We ran r2SCAN+D3(BJ)-ATM on ordered GaTe0.5Se0.25S0.25 (Cm) and found that its ΔH_f is -0.6 eV per atom.
When Mo2TaZrSi8 (C222) is calculated with PET-OMAD-S (machine-learned potential), the ΔH_f is -0.5 eV per atom.
When thortveitite-type Mg2As2O7 (C2/m) is calculated with MACE-MPA-0 (machine-learned potential), the ΔH_f is -2.0 eV per atom.
We ran TPSS on VTaTi2Ge2Si6 (C2) (remark: doubtful: it includes the strain energy of another functional's geometry) and found that its ΔH_f is -0.5 eV per atom.
We ran GGA-PBEsol on TaSiC2 (P63mc) and found that its ΔH_f is 0.1 eV per atom.
When Ga9Nb2Zr (C2/m) is calculated with GGA-PBEsol, the ΔH_f is -0.4 eV per atom.
We ran SevenNet-l3i5 (machine-learned potential) on MgPb4SnS6 (P2/m) and found that its ΔH_f is -0.6 eV per atom.
We ran GGA-PBE on MoSeTe (Pm) (remark: doubtful: it includes the strain energy of another functional's geometry) and found that its ΔH_f is -0.4 eV per atom.
When GaAl2Li3S6 (C2) is calculated with MACE-MPA-0+D3(BJ) (machine-learned potential), the ΔH_f is -1.1 eV per atom.
When ordered Sn0.25Ge0.25Si0.5O2 (C2) is calculated with GGA-PBE, the ΔH_f is -2.1 eV per atom.
When Ti4MgCaO8 (Amm2) is calculated with GGA-PBE, the ΔH_f is -2.9 eV per atom.
When ZnScInO4 (R3m) is calculated with PW91 (remark: doubtful: it includes the strain energy of another functional's geometry), the ΔH_f is -2.2 eV per atom.
We ran GGA-PBEsol on CsCl-type ZnTi and found that its ΔH_f is -0.2 eV per atom.
When SnHfS2Se2 (Pm) is calculated with optB88-vdW, the ΔH_f is -1.0 eV per atom.
We ran PET-MAD-S 1.6+D3(BJ) (machine-learned potential) on a nanosheet of ordered In0.5Ga0.5Se (P63mc) (1 layer thick) and found that its ΔH_f is -0.6 eV per atom.
We ran GGA-PBE on PtPdTe2 (P-3m1) (remark: doubtful: it includes the strain energy of another functional's geometry) and found that its ΔH_f is -0.2 eV per atom.